DFT results

Task: estimate the PET-OMAD-S (machine-learned potential) result for a calcium substitutional on yttrium (CaY) in yttrium tetraboride [P4/mbm] (1-in-8 replacement).
Answer: substitution energy E$_{sub}$ 1.1 eV

Task: estimate the GGA-PBEsol result for a silicon substitutional on aluminum (SiAl) in lutetium orthoaluminate [Imma] (1-in-8 replacement).
Answer: substitution energy E$_{sub}$ 3.6 eV

Q: What does r²SCAN+SOC give for a zirconium substitutional on hafnium (ZrHf) (next to 9 Au and 1 Pd) in Hf$_{2}$PdAu$_{3}$ [P4mm] (1-in-8 replacement) (remark: doubtful: it includes the strain energy of another functional's geometry)?
A: The substitution energy E$_{sub}$ is 0.0 eV.

Task: estimate the HSE result for Ga substituting for Nb in LiNbO2 [P63/mmc] (1 in 8) (remark: doubtful: it includes the strain energy of another functional's geometry).
Answer: substitution energy E$_{sub}$ 5.4 eV

Q: What does vdW-DF3-opt1 give for Au substituting for Hg in Pd5HgP [P4/mmm] (1 in 4)?
A: The substitution energy E$_{sub}$ is 0.5 eV.

Q: What does r²SCAN+SOC give for a cadmium substitutional on gallium (CdGa) (site 2 of 2) in Ga$_{4}$Al$_{3}$Sb$_{7}$ [R3] (1-in-8 replacement) (remark: doubtful: it includes the strain energy of another functional's geometry)?
A: The substitution energy E$_{sub}$ is 0.7 eV.

Q: What does r²SCAN+SOC give for Cd substituting for Cu (next to 6 Hf and 3 Zn) in HfCuZn [P31m] (1 in 9)?
A: The substitution energy E$_{sub}$ is 1.1 eV.

Task: estimate the r²SCAN result for a chlorine substitutional on sulfur (ClS) (site 2 of 3) in Pb$_{2}$SSe [Pm] (1-in-6 replacement) (remark: doubtful: it includes the strain energy of another functional's geometry).
Answer: substitution energy E$_{sub}$ -0.2 eV

Task: estimate the HSE result for a cadmium substitutional on mercury (CdHg) (next to 2 Se and 2 Te) in Hg$_{2}$Zn$_{4}$SeTe$_{5}$ [Cm] (1-in-6 replacement) (remark: doubtful: it includes the strain energy of another functional's geometry).
Answer: substitution energy E$_{sub}$ -0.7 eV

Q: What does rev-vdW-DF2 give for Y substituting for Hf (next to 2 S, 2 Se and 2 Te) in Hf2S2SeTe [Pm] (1 in 8)?
A: The substitution energy E$_{sub}$ is -0.4 eV.

Q: What does LDA give for a tin substitutional on indium (SnIn) in Cd$_{2}$In$_{3}$AlO$_{8}$ [R$\bar{3}$m] (1-in-6 replacement) (remark: doubtful: it includes the strain energy of another functional's geometry)?
A: The substitution energy E$_{sub}$ is 0.1 eV.

Q: What does MACE-MPA-0 (machine-learned potential) give for a phosphorus substitutional on sulfur (PS) (next to 3 Cr and 1 In) in breathing pyrochlore CuInCr$_{4}$S$_{8}$ (1-in-16 replacement)?
A: The substitution energy E$_{sub}$ is 1.3 eV.

Q: What does GGA-PBEsol give for Hf substituting for Sc in SrMgSc2Au4 [R-3m] (1 in 8)?
A: The substitution energy E$_{sub}$ is 0.7 eV.

Task: estimate the GGA-PBEsol result for Rh substituting for Fe in epsilon-FeSi [P213] (1 in 32) (remark: doubtful).
Answer: substitution energy E$_{sub}$ -0.1 eV

Task: estimate the GGA-PBEsol result for a tellurium substitutional on hafnium (TeHf) in t-hafnium dioxide (1-in-16 replacement).
Answer: substitution energy E$_{sub}$ 8.2 eV

Q: What does rev-vdW-DF2 give for a hafnium substitutional on yttrium (HfY) in MgYAg$_{6}$ [C2/m] (1-in-4 replacement) (remark: doubtful: it includes the strain energy of another functional's geometry)?
A: The substitution energy E$_{sub}$ is 0.9 eV.

Q: What does LDA give for a magnesium substitutional on zinc (MgZn) in LaZnIn [P6$_{3}$mc] (1-in-8 replacement) (remark: doubtful: it includes the strain energy of another functional's geometry)?
A: The substitution energy E$_{sub}$ is 0.3 eV.

Q: What does MS-B86bl give for Zr substituting for Y in Mg3YPd4 [P4/mmm] (1 in 4) (remark: doubtful: it includes the strain energy of another functional's geometry)?
A: The substitution energy E$_{sub}$ is 0.2 eV.

Q: What does r²SCAN give for Ta substituting for Nb (next to 4 Nb and 12 V) in Nb3V8Mo [P3m1] (1 in 9)?
A: The substitution energy E$_{sub}$ is -0.2 eV.

Task: estimate the r²SCAN result for Re_Hg in stannite Cu2HgSnTe4 (1 in 4).
Answer: substitution energy E$_{sub}$ 2.9 eV

Q: What does MS-PBEl give for a germanium substitutional on indium (GeIn) in InAsS [P2$_{1}$/m] (1-in-8 replacement) (remark: doubtful: it includes the strain energy of another functional's geometry)?
A: The substitution energy E$_{sub}$ is 1.1 eV.

Task: estimate the optB88-vdW result for a gold substitutional on mercury (AuHg) (next to 4 Te) in CdHg$_{2}$STe$_{2}$ [Imm2] (1-in-10 replacement) (remark: doubtful: it includes the strain energy of another functional's geometry).
Answer: substitution energy E$_{sub}$ 1.2 eV

Task: estimate the r²SCAN result for a tungsten substitutional on magnesium (WMg) in orthorhombic magnesium metasilicate perovskite (1-in-8 replacement).
Answer: substitution energy E$_{sub}$ 8.2 eV

Q: What does r²SCAN+D3(BJ) give for a bismuth substitutional on sulfur (BiS) (site 1 of 2) in SrCa$_{5}$S$_{6}$ [C2/m] (1-in-18 replacement)?
A: The substitution energy E$_{sub}$ is 5.2 eV.